First-principles data

GaAlN2 (Cm), neutral Ga vacancy (site 2 of 3), 36-atom cell
functional: r2SCAN meta-GGA
total spin magnetic moment of the cell: 3 μB
largest local magnetic moment (spin contribution): 0.466 μB

Ba2O6TiZr (Fm-3m), neutral O vacancy, supercell size: 30 atoms
functional: DFT (PBEsol)
remark: doubtful: the moment doesn't fit the electron count, so bands are partly filled on this k-mesh
total spin magnetic moment of the cell: 0.978 μB
largest local magnetic moment (spin contribution): 0.093 μB